Calculated properties

SiMe3Cl adsorbed on amorphous SiO2 with 2.1 OSiMe3 and 2.1 OH per nm², coverage 0.69 per nm², intact / r²SCAN+rVV10 (remark: not checked against measurements; one small patch, and a learned potential made the glass) / adsorption energy, negative when adsorption is favourable: -0.54 eV
low-density amorphous structure of InGaZnO4 at 4.75 grams per cubic centimetre, H atom (neighbours In at 1.71 Å (which has 3 O); nearest O at 2.88 and 3.12 Å) at an O vacancy holding two H (charge +2; as one H on metal and a hydroxyl; the missing O was bonded to 2 In and 1 Zn; nearest metals In at 2.0 Å, Zn at 2.5 Å, Zn at 2.8 Å, Zn at 3.7 Å and Ga at 4.0 Å) / LAK on r²SCAN geometries (remark: such values missed their lab check, which had only other elements; a learned potential made the glass; includes a lasting rearrangement of the glass) / ²H quadrupole coupling constant C_Q: 0.065 MHz / η_Q: 0.01
amorphous HfO2 with 6.7 OH per nm², reaction [C4H9S]* + MoCl5 → Cl* + [C4H9S]MoCl4 at a full inhibitor layer of butanethiol (bound by BuSH + OH* → C4H9S* + H2O; 3.3 per nm²), 1.19 nm² cell / r²SCAN+rVV10 (remark: an unconfirmed saddle; one patch of a glass that a learned potential made) / transition-state Bader charge of the reacting Hf atom: 2.66 e / transition-state Bader charge of the reacting S atom: -0.44 e / transition-state Bader charge of the reacting Mo atom: 2.05 e / transition-state Bader charge of the reacting Cl atom: -0.60 e
diamond cubic silicon, Al_i center, spin state with total moment 1 μB for defect charge +2 and 0 μB for defect charge +1 / DD-r²SCAN / offset ΔQ of the potential energy curve minima for charge states +2 and +1: 0.27 amu^½ Å / maximum atomic displacement between charge states +2 and +1: 0.01 Å
gaseous LuO⁻, singlet, anion of: lutetium monoxide / ωB97X-D3(BJ) / zero-point vibrational energy: 0.049 eV / harmonic vibrational wavenumber: 795 1/cm
β-silicon nitride, O_N-O_i associate, charge 0, spin 1/2, on the N site with 3 Si at a mean 1.73 Å, about Cs symmetry, nucleus: O with 1 Si at 1.64 Å, part of the defect and with the most spin / PBEsol on HSE06 geometries / ¹⁷O hyperfine coupling (A_xx + A_yy + A_zz)/3: -29.8 MHz / ¹⁷O axial hyperfine parameter b with A∥ = a + 2b: -88.2 MHz / oxygen-17 quadrupole coupling constant (QCC): -8.53 MHz / spin-up minus spin-down electron count in the atom's Voronoi cell: 0.554 electrons
bare molybdenum(110), reaction Mo(NtBu)2(NMe2)2 → Mo(NtBu)(NMe2)2* + NtBu* (Mo(NtBu)2(NMe2)2 = bis(tert-butylimido)bis(dimethylamido)molybdenum) at a full inhibitor layer of trimethoxy(propyl)silane (bound by Si(nPr)(OMe)3 → SiC5H13O2* + CH2O* + ½ H2; 2.0 per nm²), 1.54 nm² supercell / optB88-vdW//r²SCAN+rVV10 (remark: not checked against measurements; from a constrained structure, not a true saddle; its electronic state is in doubt) / energy of the transition state with respect to the separated reactants: 5.77 eV / activation barrier from the adsorbed state: 6.93 eV / transition-state destabilization by the inhibitor (positive if raised), inhibited minus uninhibited surface at their respective best sites: 9.99 eV
hcp ruthenium metal, vacancy-mediated Nb diffusion on the Ru sublattice, path: the lowest for long-range travel / DFT-r2SCAN (remark: a rival form or path lies close; the same calculation in PBEsol missed its lab check) / ΔP_min, lowest principal value of the transition-state elastic dipole tensor less the orientational average of the ground-state one (P > 0 for expansion): 1.4 eV / ΔP_2 (ΔP_1 ≤ ΔP_2 ≤ ΔP_3), principal values of the saddle-point elastic dipole minus the orientation-averaged ground-state dipole, positive = expansive: 6.7 eV / largest eigenvalue of ΔP_ij = P_ij(saddle) − ⟨P_ij(ground state)⟩ averaged over orientations (positive for lattice expansion): 10.9 eV